Computed values

Crystal & Space group & Theory & Magnetic moment [μB/atom] \\
\hline
Tl24Mg3SnCl32 & Pm-3m & HSEsol & 0.00 \\
tetragonal Mn$_3$Fe$_3$Ga$_2$ & P$\bar{4}$m2 & r²SCAN & 0.92 \\